- Ru diffusion along the Σ = 9 (114)[1-10] symmetric tilt boundary in body-centered cubic Mo: DFT (r2SCAN) (remark: this method missed its lab check) energy of the substitutional Ru above the most stable state of Ru there 0.00 eV, energy of the pair of substitutional Ru and a vacancy on Mo sites above the most stable state of Ru there 1.61 eV, energy of the Ru interstitial or interstitialcy above the most stable state of Ru there 0.99 eV
- Ru diffusion in bulk Ir: RPBE (remark: the same calculation in r2SCAN missed its lab check) energy of the substitutional Ru above the most stable state of Ru there 0.00 eV